{"formula": "anion-substituted WZ Zn₀.₆₇Mg₀.₃₃O ([Se] = 4.17% of anions)", "case": "fully relaxed, single Zn₃₂Mg₁₆O₄₆Se₂ SQS", "xc": "DFT (LDA)", "remark": "not checked against measurements", "longitudinal sound speed along c at open circuit [km/s]": 6.67}